Computed values

| Formula | Case | Theory | Remark | Result |
|---|---|---|---|---|
| clean C54-TiSi₂(001) | methoxo(methyl)bis(methylcyclopentadienyl)hafnium adsorbed, surface cell area 1.57 nm², p = 10 Pa | transition-state theory on rev-vdW-DF2//r²SCAN+rVV10 | not checked against measurements; a lower, reacted state exists; the slab has a lower form | log10 of the fractional coverage of physisorbed or chemisorbed intact molecules in equilibrium with the gas at 250 °C, not counting reactions -1.8 |
| a-Al₂O₃ slab with 7.2 surface OH per nm² | MoO2Cl2 adsorbed on a full inhibitor layer of octylphosphonic acid (bound by OctPO3H2 → OctPO3H2*; 4.5 per nm²), surface cell area 1.11 nm², p = 10 Pa | transition-state theory on r²SCAN+rVV10 | not checked against measurements; one patch of a glass that a learned potential made; the reference layer relaxed to a lower form; the slab has a lower form; with estimated vibrations | log10 of the fractional coverage of physisorbed or chemisorbed intact molecules in equilibrium with the gas at 400 °C, not counting reactions -10.1 |
| a-HfO₂ slab with 6.7 surface OH per nm² | H2O adsorbed on a full inhibitor layer of benzotriazole (bound by benzotriazole + OH* → C6H4N3* + H2O; 4.2 per nm²), surface cell area 1.19 nm², p = 10 Pa | transition-state theory on optB88-vdW//r²SCAN+rVV10 | r2SCAN+rVV10 missed its lab check on layers' densities and losses; one patch of a glass that a learned potential made | log10 of the fractional coverage of physisorbed or chemisorbed intact molecules in equilibrium with the gas at 250 °C, not counting reactions -3.2 |
| pristine W(110) | (tert-butylimido)tris(dimethylamido)tantalum adsorbed on a full inhibitor layer of aniline (bound by aniline → C6H6N* + ½ H2; 2.7 per nm²), surface cell area 1.48 nm², p = 10 Pa | transition-state theory on r²SCAN+rVV10 | not checked against measurements; with estimated vibrations | log10 of the fractional coverage of physisorbed or chemisorbed intact molecules in equilibrium with the gas at 250 °C, not counting reactions -7.0 |
| bare Co(0001) | dicarbonyl(cyclopentadienyl)cobalt adsorbed on a full inhibitor layer of aniline (bound by aniline → C6H6N* + ½ H2; 2.0 per nm²), less one molecule per cell,, 1.47 nm² cell, gas at 10 Pa | transition-state theory on rev-vdW-DF2//r²SCAN+rVV10 | not checked against measurements; with estimated vibrations | log10 of the fractional coverage of physisorbed or chemisorbed intact molecules in equilibrium with the gas at 250 °C, not counting reactions 0.0 |
| OH-terminated disordered RuO₂ layer on Ru(0001) at 3.8 OH/nm², modelling native ruthenium oxide | trichloro(cyclopentadienyl)hafnium adsorbed, surface cell area 1.57 nm², p = 10 Pa | transition-state theory on r²SCAN+rVV10 | not checked against measurements; a structure isn't fully relaxed; includes a change of the surface's moments; one patch of a glass that a learned potential made | log10 of the fractional coverage of physisorbed or chemisorbed intact molecules in equilibrium with the gas at 250 °C, not counting reactions 0.0 |
| TiN (100), bare | Mo(CO)6 adsorbed on a full inhibitor layer of CF3COOH (bound by CF3COOH → C2O2F3* + ½ H2; 5.6 per nm²), surface cell area 1.78 nm², p = 10 Pa | transition-state theory on optB88-vdW//r²SCAN+rVV10 | not checked against measurements; with estimated vibrations | log10 of the fractional coverage of physisorbed or chemisorbed intact molecules in equilibrium with the gas at 250 °C, not counting reactions -9.0 |
| pristine Mo(110) | MoCl5 adsorbed on a full inhibitor layer of octylphosphonic acid (bound by OctPO3H2 → PC8H18O3* + ½ H2; 5.9 per nm²), surface cell area 1.54 nm², p = 10 Pa | transition-state theory on rev-vdW-DF2//r²SCAN+rVV10 | not checked against measurements; the adsorbed precursor is ionized, so this holds only at about one per cell; with estimated vibrations | log10 of the fractional coverage of physisorbed or chemisorbed intact molecules in equilibrium with the gas at 400 °C, not counting reactions -6.0 |
| pristine Cu(111) | (cyclopentadienyl)tris(dimethylamido)hafnium adsorbed on a full inhibitor layer of octylphosphonic acid (bound by OctPO3H2 → PC8H18O3* + ½ H2; 5.4 per nm²), surface cell area 1.48 nm², p = 10 Pa | transition-state theory on r²SCAN+rVV10 | not checked against measurements; with estimated vibrations | log10 of the fractional coverage of physisorbed or chemisorbed intact molecules in equilibrium with the gas at 250 °C, not counting reactions -10.7 |
| amorphous Si3N4 with 4.3 F and 4.3 NH per nm² | bis(ethylcyclopentadienyl)ruthenium adsorbed, 1.16 nm² cell, gas at 10 Pa | transition-state theory on r²SCAN+rVV10 | not checked against measurements; crowded by its periodic images; one patch of a glass that a learned potential made; the slab has a lower form | log10 of the fractional coverage of physisorbed or chemisorbed intact molecules in equilibrium with the gas at 250 °C, not counting reactions -5.9 |
| SiO₂(101) (α-cristobalite, 4.9 single SiOH/nm²) | HfCl4 adsorbed on a full inhibitor layer of (dimethylamino)trimethylsilane (bound by SiMe3(NMe2) + H* → SiC3H9* + C2H7N; 2.5 per nm²), surface cell area 1.63 nm², p = 10 Pa | transition-state theory on rev-vdW-DF2//r²SCAN+rVV10 | not checked against measurements; with estimated vibrations | log10 of the fractional coverage of physisorbed or chemisorbed intact molecules in equilibrium with the gas at 250 °C, not counting reactions -10.4 |
| pristine Ru(0001) | bis(cyclopentadienyl)cobalt adsorbed on a full inhibitor layer of butanethiol (bound by BuSH → C4H9S* + ½ H2; 5.7 per nm²), less one molecule per cell,, surface cell area 1.57 nm², p = 10 Pa | transition-state theory on r²SCAN+rVV10 | not checked against measurements; with estimated vibrations | log10 of the fractional coverage of physisorbed or chemisorbed intact molecules in equilibrium with the gas at 250 °C, not counting reactions -8.2 |
| amorphous InGaZnO4 with 6.9 OH per nm² | tetrakis(ethylmethylamido)hafnium adsorbed, 2.33 nm² cell, gas at 10 Pa | transition-state theory on r²SCAN+rVV10 | not checked against measurements; includes a rearrangement of the surface; one patch of a glass that a learned potential made; the adsorbed molecule has a nearly broken bond; the slab has a lower form | log10 of the fractional coverage of physisorbed or chemisorbed intact molecules in equilibrium with the gas at 250 °C, not counting reactions 0.0 |
| wurtzite CoO(0001) with 5.7 bridging OH per nm² (a model of cobalt's native oxide) | tricarbonyl(trimethylenemethane)ruthenium adsorbed on a full inhibitor layer of butanethiol (bound by BuSH + OH* → C4H9S* + H2O; 5.7 per nm²), 1.40 nm² cell, gas at 10 Pa | transition-state theory on HSE06-D3(BJ)//r²SCAN+rVV10 | not checked against measurements; with estimated vibrations | log10 of the fractional coverage of physisorbed or chemisorbed intact molecules in equilibrium with the gas at 250 °C, not counting reactions -11.2 |
| OH-terminated a-MoO₃ (4.1 OH/nm²) as a model for molybdenum native oxide | HfCl4 adsorbed on a full inhibitor layer of pyridine (bound by pyridine → C5H4N* + H*; 2.0 per nm²), surface cell area 1.46 nm², p = 10 Pa | transition-state theory on optB88-vdW//r²SCAN+rVV10 | not checked against measurements; its electronic state is in doubt; one patch of a glass that a learned potential made; with estimated vibrations | log10 of the fractional coverage of physisorbed or chemisorbed intact molecules in equilibrium with the gas at 250 °C, not counting reactions 0.0 |
| silicon (100)-(2×1) surface in which every dimer carries one NH₂ group and one hydrogen atom (NH₂ always on the same side of the row) | MoO2Cl2 adsorbed on a full inhibitor layer of butanethiol (bound by BuSH + NH2* → C4H9S* + NH3; 3.4 per nm²), surface cell area 1.18 nm², p = 10 Pa | transition-state theory on rev-vdW-DF2//r²SCAN+rVV10 | not checked against measurements; with estimated vibrations | log10 of the fractional coverage of physisorbed or chemisorbed intact molecules in equilibrium with the gas at 400 °C, not counting reactions -10.8 |
| hydroxylated monoclinic ZrO2(-111), with 4.5 bridging OH per nm², carrying the product of O-H* + Ru(cymene)(chd) → O-Ru(cymene)(chd·H)* | H2 adsorbed, surface cell area 1.33 nm², p = 10 Pa | transition-state theory on ωB97M-V//r²SCAN+rVV10 | not checked against measurements | log10 of the fractional coverage of physisorbed or chemisorbed intact molecules in equilibrium with the gas at 250 °C, not counting reactions -8.4 |
| (0001) facet of hexagonal La₂O₃ bearing 10.0 hydroxyl (OH) groups per square nanometer | tricarbonyl(trimethylenemethane)ruthenium adsorbed on a full inhibitor layer of aniline (bound by aniline + OH* → C6H6N* + H2O; 3.3 per nm²), less one molecule per cell,, surface cell area 1.20 nm², p = 10 Pa | transition-state theory on rev-vdW-DF2//r²SCAN+rVV10 | not checked against measurements; the slab has a lower form; the surface has many forms, and lower ones may exist; with estimated vibrations | log10 of the fractional coverage of physisorbed or chemisorbed intact molecules in equilibrium with the gas at 250 °C, not counting reactions -8.4 |
| bare c-TaN(100) (distorted) | MoO2Cl2 adsorbed on a full inhibitor layer of aniline (bound by aniline → C6H6N* + ½ H2; 3.9 per nm²), less one molecule per cell,, surface cell area 1.54 nm², p = 10 Pa | transition-state theory on optB88-vdW//r²SCAN+rVV10 | not checked against measurements; its electronic state is in doubt; the ideal slab's distortion is peculiar to this cell; with estimated vibrations | log10 of the fractional coverage of physisorbed or chemisorbed intact molecules in equilibrium with the gas at 400 °C, not counting reactions 0.0 |
| hydroxylated w-ZnO(0001) with 5.6 bridging OH nm⁻² | bis(ethylcyclopentadienyl)ruthenium adsorbed on a full inhibitor layer of butanethiol (bound by BuSH + OH* → C4H9S* + H2O; 5.5 per nm²), less one molecule per cell,, surface cell area 1.44 nm², p = 10 Pa | transition-state theory on optB88-vdW//r²SCAN+rVV10 | not checked against measurements; the polar slab has an unscreened field; with estimated vibrations | log10 of the fractional coverage of physisorbed or chemisorbed intact molecules in equilibrium with the gas at 250 °C, not counting reactions -7.7 |
| NiAl (110), bare | HfCl4 adsorbed on a full inhibitor layer of aniline (bound by aniline → C6H6N* + ½ H2; 4.3 per nm²), less one molecule per cell,, surface cell area 0.92 nm², p = 10 Pa | transition-state theory on r²SCAN+rVV10 | not checked against measurements; with estimated vibrations | log10 of the fractional coverage of physisorbed or chemisorbed intact molecules in equilibrium with the gas at 250 °C, not counting reactions -7.5 |
| Si₀.₅Ge₀.₅(100) terminated with OH on the Si atom and H on the Ge atom of every dimer, on alternate sides of the row | bis(ethylcyclopentadienyl)ruthenium adsorbed on a full inhibitor layer of (dimethylamino)trimethylsilane (bound by SiMe3(NMe2) + H* → SiC3H9* + C2H7N; 3.3 per nm²), less one molecule per cell,, surface cell area 1.22 nm², p = 10 Pa | transition-state theory on rev-vdW-DF2//r²SCAN+rVV10 | not checked against measurements; one random arrangement of the alloy; with estimated vibrations | log10 of the fractional coverage of physisorbed or chemisorbed intact molecules in equilibrium with the gas at 250 °C, not counting reactions -7.1 |
| bare β-Mo2N(001) | MoCl5 adsorbed, surface cell area 1.44 nm², p = 10 Pa | transition-state theory on optB88-vdW//r²SCAN+rVV10 | not checked against measurements; its electronic state is in doubt; r2SCAN+rVV10's magnetism here may be an artefact; the slab has a lower form | log10 of the fractional coverage of physisorbed or chemisorbed intact molecules in equilibrium with the gas at 250 °C, not counting reactions 0.0 |